- O(2×1)/W(110) with threefold-hollow adsorption at θ_O = 0.5, surface W atom (bonded to 2 H, O and 10 W; 1.2 Å below the adsorbate-free surface's top heavy atom) beside the adsorbed product of the step H2 → H* + H* (H2 dissociates at a bond to H), areal coverage of 0.88 per square nanometer: PBEsol ΔSCF on r2SCAN+rVV10 geometries (remark: its lab check passed, but had no case like this; the product may have lower forms) binding energy of the W 4f7/2 photoemission line (zero at the Fermi level, calibrated using one measured line) 31.59 eV, W 4f7/2 CLS relative to the substrate component 0.20 eV